Crystal, System, Functional, Remark, "Energy of molecular adsorption, with negative values meaning bound [eV]"
amorphous HfO2 with 6.7 OH per nm², "benzaldehyde adsorbed, 1.19 nm² cell", r2SCAN+rVV10, not checked against measurements; one patch of a glass that a learned potential made, -1.41
bare ruthenium(0001), "methoxytrimethylsilane adsorbed, simulation cell cross-section 1.01 nm²", optB88-vdW//r2SCAN+rVV10, not checked against measurements, -0.81
amorphous SiO2 surface bearing 4.1 OH groups per nm², "SiCl4 adsorbed, simulation cell cross-section 1.45 nm²", ωB97M-V//r2SCAN+rVV10, not checked against measurements; one patch of a glass that a learned potential made; the reference surface relaxed to a lower form; the slab has a lower form, -0.62
bare molybdenum(110), "MoO2Cl2 adsorbed on a full inhibitor layer of CF3COOH (bound by CF3COOH → C2OF3* + O* + ½ H2; 3.9 per nm²), simulation cell cross-section 1.54 nm²", rev-vdW-DF2//r2SCAN+rVV10, not checked against measurements, -1.44
bare tungsten(110), "pentakis(dimethylamido)tantalum adsorbed on a full inhibitor layer of acetic acid (bound by AcOH → C2H3O2* + ½ H2; 7.4 per nm²), less one molecule per cell,, simulation cell cross-section 1.48 nm²", optB88-vdW//r2SCAN+rVV10, not checked against measurements, -0.80
bare copper(111), "bis(ethylcyclopentadienyl)ruthenium adsorbed on a full inhibitor layer of iodoethane (bound by EtI → C2H5* + I*; 2.7 per nm²), less one molecule per cell,, simulation cell cross-section 1.48 nm²", optB88-vdW//r2SCAN+rVV10, not checked against measurements, -1.23
amorphous Al2O3 surface bearing 7.2 OH groups per nm², "bis(cyclopentadienyl)dihydridomolybdenum adsorbed on a full inhibitor layer of aniline (bound by aniline + OH* → C6H6N* + H2O; 4.5 per nm²), simulation cell cross-section 1.11 nm²", r2SCAN+rVV10, not checked against measurements; one patch of a glass that a learned potential made; the slab has a lower form, -0.50
bare cobalt(0001), "bis(ethylcyclopentadienyl)ruthenium adsorbed on a full inhibitor layer of butanethiol (bound by BuSH → C4H9S* + ½ H2; 6.1 per nm²), less one molecule per cell,, simulation cell cross-section 1.47 nm²", optB88-vdW//r2SCAN+rVV10, not checked against measurements, -0.75
amorphous Ta2O5 surface bearing 4.7 OH groups per nm², "HfCl4 adsorbed on a full inhibitor layer of acetic acid (bound by AcOH + OH* → C2H3O2* + H2O; 3.9 per nm²), simulation cell cross-section 1.27 nm²", HSE06-D3(BJ)//r2SCAN+rVV10, not checked against measurements; one patch of a glass that a learned potential made; the slab has a lower form, -1.96
amorphous TiO2 surface bearing 4.1 OH groups per nm², "TiCl4 adsorbed on a full inhibitor layer of butanethiol (bound by BuSH + OH* → C4H9S* + H2O; 2.7 per nm²), less one molecule per cell,, simulation cell cross-section 1.46 nm²", optB88-vdW//r2SCAN+rVV10, not checked against measurements; one patch of a glass that a learned potential made, -1.44
bare TiN(100) slab, "MoF6 adsorbed, simulation cell cross-section 1.16 nm²", optB88-vdW//r2SCAN+rVV10, not checked against measurements; a structure isn't fully relaxed, -4.34
bare platinum(111), "dicarbonyl(methylcyclopentadienyl)(nitrosyl)molybdenum adsorbed, simulation cell cross-section 1.07 nm²", r2SCAN+rVV10, its electronic state is in doubt, -3.29